DFT results

Crystal; Space group; Theory; Result
antiperovskite MgCo3C; Pm-3m; r²SCAN; "calculated density 6.62 g/cm³; decomposition energy (negative if stable) 53 meV per atom; cohesive energy per atom 4.65 eV/atom; electronic density of states at the Fermi level N(EF) 0.38 per eV per atom"
NiGeO2; P1; r²SCAN+U+rVV10; calculated density 5.81 g/cm³